Task: estimate the HSEsol result for kesterite CZTS.
Answer: theoretical band gap E_g 1.4 eV

Q: What does r²SCAN+U+rVV10 give for Cu2VO3(AsO4) in P-1?
A: The bulk elastic modulus is 60 GPa.

Q: What does RPBE give for the (010) surface of Ca2AlGe2 in Ibam?
A: The adsorption energy of atomic nitrogen at the GGA-RPBE level is 0.11 eV.

Task: estimate the r2SCAN result for the (105) surface plane of BaAl2Ge2 in I4/mmm.
Answer: workfunction 3.2 eV

Q: What does r2SCAN give for Rb2TiO(P2O7) in Pnma?
A: The volume per atom is 17 Å³/atom.

Q: What does optB88-vdW give for KTl2CuO2 in Pnnm?
A: The theoretical band gap E_g is 0.3 eV.

Task: estimate the r²SCAN+U, scaled to measurement result for TlMgBr3 in Cmcm.
Answer: Mn²⁺ luminescence energy from r2SCAN+U 2.13 eV

Task: estimate the r2SCAN result for MgZn3O4 in Pm-3m.
Answer: volume per atom 10 Å³/atom

Q: What does the RPA on the spins' coupling (on r²SCAN+U's orbitals) give for Ba2LaRuO6 in C2/m?
A: The FM stabilisation energy in the random-phase approximation (RPA) is -27 meV per magnetic atom.

Task: estimate the r2SCAN result for MgGa2SiN4 in Pmn21.
Answer: volume per atom 11 Å³/atom

Task: estimate the r2SCAN result for Zn2SnS4 in I-42m.
Answer: theoretical band gap E_g 2.2 eV

Q: What does r²SCAN+rVV10 give for δ-gallium selenide (remark: no self-trapped carrier was found)?
A: The self-trapping energy of the hole polaron is 0.00 eV.

Task: estimate the r2SCAN result for the (130) surface plane of V3GaN in Cmcm (remark: on (130), with the saddle 0.42 eV below the gas).
Answer: r2SCAN H2(g) dissociative chemisorption barrier 0 eV

Task: estimate the derived from a search for surface states (r²SCAN) result for Lu3NbO7 in C2221.
Answer: semi-local surface gap normalised to the bulk value, E_g,surf/E_g,bulk 98 %

Task: estimate the HSE06 result for In6ReO12 in R-3.
Answer: formation energy per atom -1.6 eV/atom

Q: What does PBEsol give for cobalt phosphoselenide in Pbca?
A: The weighted surface energy of the Wulff shape is 1.13 J/m^2, the area fraction of the dominant facet family in the Wulff shape is 43 %, the equilibrium crystal shape (ECS) flatness is 1.43, the elongation ratio of the Wulff shape is 1.13, the Wulff crystal sphericity is 0.85 and the formation energy E_f of 5 nm NPs is -0.439 eV/atom.